A complex of an interstitial Li atom and La at the Hf position in monoclinic HfO2 (ground-state structure at each charge state q) was studied in r2SCAN (remark: not checked against measurements), where its relaxation volume (charge 0) equals 18.7 Å³, its slope of the formation energy with tensile biaxial strain in the (001) plane (charge 0) equals -288 meV/% and its slope of the formation energy with tensile strain under uniaxial stress along [100] (charge 0) equals -124 meV/%.
Mg on Ga's site next to Te on As's site in zinc-blende GaAs (F-43m) (in its lowest form at each charge) was studied in HSE06, where its relaxation volume (charge 0) equals 18.6 Å³, its slope of the formation energy with tensile biaxial strain in the (001) plane (charge 0) equals -96 meV/%, its slope of the formation energy with tensile strain under uniaxial stress along [110] (charge 0, minimum over orientations) equals -54 meV/% and its slope of the formation energy with tensile strain under uniaxial stress along [110] (charge 0, maximum over orientations) equals -40 meV/%.
Within r2SCAN, a complex of Zn at the Ga position and Mn at the Ga position in wurtzite GaN (P63mc) (ground-state structure at each charge state q) (remark: not checked against measurements) is found to have a relaxation volume (charge 0) of 0.8 Å³, a slope of the formation energy with tensile biaxial strain in the (001) plane (charge 0) of -51 meV/%, a slope of the formation energy with tensile strain under uniaxial stress along [100] (charge 0, minimum over orientations) of -54 meV/% and a slope of the formation energy with tensile strain under uniaxial stress along [100] (charge 0, maximum over orientations) of 1 meV/%.